DFT results

formula; case; theory; isotropic ¹¹B hyperfine coupling constant [MHz]; b(¹¹B) (A∥ = a + 2b) [MHz]; ¹¹B quadrupolar coupling constant C_Q [MHz]; atomic spin population (Voronoi partitioning) [electrons]
beta-silicon nitride; C_N–B_Si center, charge +1, spin 1/2, on the N site with 3 Si at a mean 1.73 Å, about C1 symmetry, nucleus: B with 3 N at 1.47 to 1.50 Å, part of the defect, 2.72 Å from the atom with the most spin; PBEsol on HSE06 geometries; -0.25; 0.98; 3.07; 0.014